First-principles data

With r2SCAN, we obtain for Cu at the Σ7 symmetric tilt grain boundary with [0001] tilt axis and (21-30) boundary plane in hcp Ru (Ru-site substitution, d = 2.7 Å from the GB plane, GB area per solute 0.61 nm²) (remark: this method missed its lab check) an energy change on moving the solute from a substitutional site in bulk Ru to the segregation site of -0.34 eV.